Simulation summary

Within PBEsol, a (100) slab of holmium platinum silicide HoPtSi [Pnma] (slab thickness = 3.5 Å) is found to have a magnetization M of 1.18 Bohr magnetons per atom.
intermetallic Cr3Pd7 [C2/m] was studied in r2SCAN (remark: not the ground state), where its magnetization M equals 1.07 Bohr magnetons per atom.
intermetallic MnCo2Zn [Fm-3m] was studied in r2SCAN, where its magnetization M equals 1.48 Bohr magnetons per atom.
intermetallic CoCu3 [C2/m] was studied in WC, where its magnetization M equals 0.38 Bohr magnetons per atom.
Within PBEsol, a thin (110)-oriented layer of intermetallic DyAl (approximately 10 Å thick, with Lu on the outermost Dy sites) is found to have a magnetization M of 1.17 Bohr magnetons per atom.
The (001) surface of FeCoNi [Pnma] (7.4 Å film) was studied in HISS, where its magnetization M equals 2.00 Bohr magnetons per atom.
the manganese silicide Mn3Si [R-3m] was studied in SOGGA11, where its magnetization M equals 1.22 Bohr magnetons per atom.
A (11-20) slab of titanium vanadium nitride TiVN [P3m1] (slab thickness = 8.7 Å) was studied in EV93, where its magnetization M equals 0.12 Bohr magnetons per atom.
A (0001) slab of iron copper oxide FeCuO3 [R-3] (slab thickness = 4.5 Å) was studied in LDA+U (remark: not the ground state), where its magnetization M equals 0.60 Bohr magnetons per atom.
intermetallic MnCoZn2 [I4/mmm] was studied in PBEsol, where its magnetization M equals 1.09 Bohr magnetons per atom.
Within r2SCAN, a (001) film of VPt3 (about 9 Å thick ({0001} on the underlying hexagonal axes), with Pd for the outermost Pt) (remark: doubtful) is found to have a magnetization M of 0.09 Bohr magnetons per atom.
Within PBEsol, the (100) surface of Mg2MnSe3 [Imm2] (4.2 Å film) (remark: not the ground state) is found to have a magnetization M of 0.83 Bohr magnetons per atom.
A (100) slab of intermetallic CoCu3Al5 [I-4m2] (slab thickness = 6.0 Å) was studied in HSE06, where its magnetization M equals 0.10 Bohr magnetons per atom.
Within sX-LDA, ZnCuAl4O8 [F-43m] is found to have a magnetization M of 0.07 Bohr magnetons per atom.
intermetallic MnFe2Ni [P-6m2] was studied in r2SCAN, where its magnetization M equals 2.47 Bohr magnetons per atom.
Within WC, a (010) slab of lithium vanadium fluoride LiVF4 [Cmmm] (slab thickness = 10.0 Å) is found to have a magnetization M of 0.33 Bohr magnetons per atom.